Formula; Symmetry; Method; ΔH_f [eV per atom]
MgInAlS4; I-4; DFT (r2SCAN); -1.2
KInP2S7; C2; DFT (r2SCAN); -0.6
K2SiP2; Ibam; r²SCAN+rVV10; -0.6
PbAs2O6; P-31m; DFT (r2SCAN); -1.4